Formula  Symmetry  System  Theory  Work function [eV]
Ta2WMo2  Fmm2  (010) surface, 4.6 Å film  HSE06  4.69
Mg4La2PtAg(010) slab  Amm2  8.8 Å slab  r2SCAN+SOC  3.24